First-principles data

gas-phase dissociative ionization e⁻ + SiMe3(CH2tBu) → SiMe3 + CH2tBu⁺ (rearranged) + 2 e⁻ by r2SCAN-D4//ωB97X-D3(BJ) (remark: not checked against measurements) -> thermochemical threshold at 0 K 9.88 eV
the gas-phase dissociative ionization e⁻ + TaF5(NCMe) → TaF4(NCMe) + F⁺ + 2 e⁻, NCMe: acetonitrile by PBE0-D3(BJ)//ωB97X-D3(BJ) (remark: not checked against measurements) -> thermochemical threshold at 0 K 23.50 eV
W(CO)(NO)⁻ formation from gaseous W(CO)2(NO) by electron-induced dipolar dissociation with loss of CO⁺ by r2SCAN-D4//ωB97X-D3(BJ) (remark: not checked against measurements) -> thermochemical threshold at 0 K 14.36 eV
gas-phase EI fragmentation SiHCl2I + e⁻ → [SiHCl2]⁺ + I + 2e⁻ by r2SCAN-D4//ωB97X-D3(BJ) (remark: not checked against measurements) -> thermochemical threshold at 0 K 10.96 eV